At the PBE level, B2 Ru1 Y1 in Pnma, No. 62 shows a crystallographic density Dx of 7.02 g/cm³, an E_compound − E_competing phases of -12 meV atom⁻¹, a cohesive energy of 6.46 eV atom⁻¹ and a DOS at EF of 0.70 per eV per atom.

According to r2SCAN+rVV10, F4 Hg1 O2 Te1 in P-1, No. 2 has a crystallographic density Dx of 6.22 g/cm³, an E_compound − E_competing phases of -12 meV atom⁻¹ and a cohesive energy of 3.20 eV atom⁻¹.

When K2SnCl6 (Fm-3m) is measured, the density is 2.7 g/cm³ (specific gravity). At the r2SCAN+rVV10 level, potassium hexachlorostannate(IV) in R-3, No. 148 shows a crystallographic density Dx of 2.81 g/cm³ and a cohesive energy of 3.26 eV atom⁻¹.

In experiments on H6 Ru1 Sr2 (Fm-3m), the density is 4.25 g/cm³ (fluorite-type metal lattice). At the r2SCAN level, H6 Ru1 Sr2 in Fm-3m, No. 225 shows a crystallographic density Dx of 4.29 g/cm³, an E_compound − E_competing phases of -260 meV atom⁻¹ and a cohesive energy of 3.36 eV atom⁻¹.

According to PBEsol, ZrRe53 in P-6m2 has a crystallographic density Dx of 20.88 g/cm³ and a DOS at EF of 0.81 per eV per atom.

At the r2SCAN level, B6 Ba3 Rh7 in F222, No. 22 shows a crystallographic density Dx of 8.13 g/cm³, a cohesive energy of 5.59 eV atom⁻¹ and a DOS at EF of 0.359 per eV per atom.

At the r2SCAN level, CaZrS3 in R-3 shows a crystallographic density Dx of 3.15 g/cm³, an E_compound − E_competing phases of 29 meV atom⁻¹ and a cohesive energy of 5.36 eV atom⁻¹.

According to r2SCAN, ThRhAs in P63/mmc has a crystallographic density Dx of 10.87 g/cm³, an E_compound − E_competing phases of -58 meV atom⁻¹, a cohesive energy of 6.05 eV atom⁻¹ and a DOS at EF of 0.18 per eV per atom.

According to r2SCAN, Ba1 F7 Pa1 in P2_1/m, No. 11 has a crystallographic density Dx of 5.91 g/cm³, an E_compound − E_competing phases of 5 meV atom⁻¹ and a cohesive energy of 5.78 eV atom⁻¹.

According to PBE, Ba1 Ce2 Rh6 in R-3m, No. 166 has a crystallographic density Dx of 10.07 g/cm³, an E_compound − E_competing phases of 47 meV atom⁻¹, a cohesive energy of 5.50 eV atom⁻¹ and a DOS at EF of 1.04 per eV per atom.

According to r2SCAN, Pd3TlH in Pm-3m has a crystallographic density Dx of 12.72 g/cm³, a cohesive energy of 3.63 eV atom⁻¹ and a DOS at EF of 0.079 per eV per atom.

At the r2SCAN+rVV10 level, Ru1 Sb1 V1 in I4mm, No. 107 shows a crystallographic density Dx of 8.08 g/cm³, a cohesive energy of 4.91 eV atom⁻¹ and a DOS at EF of 0.788 per eV per atom.

Measurements on ReSi2 (I4/mmm) find a density of 10.66 g/cm³ (tetragonal). At the r2SCAN level, tetragonal rhenium disilicide shows a crystallographic density Dx of 10.29 g/cm³, an E_compound − E_competing phases of 238 meV atom⁻¹, a cohesive energy of 5.72 eV atom⁻¹ and a DOS at EF of 0.40 per eV per atom.

At the r2SCAN+U level, Ca2Ni3O8 in C2/m shows a crystallographic density Dx of 4.44 g/cm³ and an E_compound − E_competing phases of 22 meV atom⁻¹.

According to PBE, YNb2CN2 in P-3m1 has a crystallographic density Dx of 7.23 g/cm³, an E_compound − E_competing phases of 36 meV atom⁻¹, a cohesive energy of 7.21 eV atom⁻¹ and a DOS at EF of 0.29 per eV per atom.

At the PBE level, Li2PbSn in Fm-3m shows a crystallographic density Dx of 6.50 g/cm³, an E_compound − E_competing phases of 5 meV atom⁻¹, a cohesive energy of 2.63 eV atom⁻¹ and a DOS at EF of 0.22 per eV per atom.

According to r2SCAN+rVV10, As1 Sb1 Se3 in P2_1/c, No. 14 has a crystallographic density Dx of 5.21 g/cm³, an E_compound − E_competing phases of 17 meV atom⁻¹ and a cohesive energy of 2.99 eV atom⁻¹.

According to r2SCAN, KAg3S2 in R-3m has a crystallographic density Dx of 4.99 g/cm³, an E_compound − E_competing phases of 10 meV atom⁻¹ and a cohesive energy of 3.06 eV atom⁻¹.

According to r2SCAN+rVV10, lithium hexafluorotitanate in P-31m, No. 162 has a crystallographic density Dx of 3.28 g/cm³, an E_compound − E_competing phases of -62 meV atom⁻¹ and a cohesive energy of 5.04 eV atom⁻¹.

According to LDA, B2 Ir2 Re1 in I4/mmm, No. 139 has a crystallographic density Dx of 17.93 g/cm³ and a DOS at EF of 0.50 per eV per atom.

At the r2SCAN+D4 level, schafarzikite-type zinc antimonite shows a crystallographic density Dx of 5.79 g/cm³ and an E_compound − E_competing phases of -11 meV atom⁻¹.

When SrSO4 (celestine, Pnma) is measured, the density is 3.955 g/cm³ (single crystal, 293 K). At the r2SCAN level, strontium sulphate in I-42m, No. 121 shows a crystallographic density Dx of 3.56 g/cm³, an E_compound − E_competing phases of 19 meV atom⁻¹ and a cohesive energy of 5.09 eV atom⁻¹.

According to r2SCAN+rVV10, Ga1 P3 Sr3 in Cmce, No. 64 has a crystallographic density Dx of 3.82 g/cm³, an E_compound − E_competing phases of -47 meV atom⁻¹ and a cohesive energy of 3.98 eV atom⁻¹.

At the r2SCAN level, B2 Rh3 Tm1 in P6/mmm, No. 191 shows a crystallographic density Dx of 10.70 g/cm³, an E_compound − E_competing phases of 2 meV atom⁻¹ and a DOS at EF of 0.36 per eV per atom.